DFT results

| crystal | case | method | remark | distance from the attacked Al to the leaving N [Å] | distance from the attacked Al to the molecule's attacking H [Å] | distance from the molecule's attacking H to the transferred H [Å] | distance from the leaving N to the transferred H [Å] |
|---|---|---|---|---|---|---|---|
| amorphous Al3O3N | reaction Al-N + H2 → Al-H + H-N of one molecule with one Al-N bond, at one 1.85 Å bond picked as typical, with the attacked Al bonded to 2 O and 2 N, and the leaving N to 4 Al at angles of 85°, 107° and 125° to the bond, with the molecule beside it, before it reacts | r2SCAN+rVV10 | a learned potential made the glass | 1.87 | 2.47 | 0.75 | 2.74 |